Simulation summary

* C6H5CuOS (P2_12_12_1, no. 19): r2SCAN+rVV10 O NQCC (absolute value) 9.16 MHz, highest-frequency O NQR line 2.43 MHz, EFG V_zz (S) 16.1 ×10²¹ V/m², asymmetry parameter of the electric field gradient at S 0.17, S NQCC (absolute value) 27.1 MHz, highest-frequency S NQR line 13.6 MHz
* In3Ni2 (P-3m1, no. 164): DFT-r2SCAN mean interband ε″ (800–2500 nm) 17
* Cu2ZrHf3 (P4mm, no. 99): DFT-r2SCAN electron occupation of the 5d subshell per hafnium atom 3.1, mean energy of the filled hafnium 5d states measured from the Fermi level -1.88 eV, electron occupation of the 4d subshell per zirconium atom 3.2, mean energy of the filled zirconium 4d states measured from the Fermi level -1.68 eV, electron occupation of the 3d subshell per copper atom 9.7, mean energy of the filled copper 3d states measured from the Fermi level -3.54 eV
* PuFrO4 (P4/mmm, no. 123): DFT-r2SCAN hull distance 0.0 meV atom⁻¹, mass per unit volume 7.74 g/cc, DFT+SOC formation energy -2.451 eV per atom
* Na3GaF6 (P21/c): DFT-r2SCAN bulk modulus B_0 55 GPa
* Zr3RhO (Cmcm): DFT-r2SCAN average Bader charge of Zr 1.31 e, average Bader charge of Rh -2.41 e, average Bader charge of O -1.52 e
* NpTl3Rb2O6 (C2/m, no. 12): DFT-r2SCAN EFG V_zz (Rb) 5.44 ×10²¹ V/m², asymmetry parameter of the electric field gradient at Rb 0.43, Rb NQCC (absolute value) 17.6 MHz, highest-frequency Rb NQR line 9.05 MHz, EFG V_zz (Np) -35.0 ×10²¹ V/m², asymmetry parameter of the electric field gradient at Np 0.17
* PbCaTeO6 (P312, no. 149): DFT-r2SCAN hull distance 7 meV atom⁻¹, E_coh per atom 4.32 eV per atom, mass per unit volume 6.19 g/cc, DFT+SOC formation energy -1.596 eV per atom